DFT results

crystal; space group; theory; bulk modulus [GPa]
Ca3Cu2Hg2P4; P-3m1; r2SCAN; 67
Al2Mn7; #164; PET-OMat-S (machine-learned potential); 123
CoSi2V2; #127; SevenNet-0 (machine-learned potential); 189
AgCu2Zn; #123; HSE12s; 100
Ir7Zr; #225; PBEsol; 340
Sc3Zn; #221; MACE-MPA-0 (machine-learned potential); 57
Al3Pd2Y; #191; PBEsol; 124
Al2Ca3In4; #12; PET-MAD-S 1.6 (machine-learned potential); 40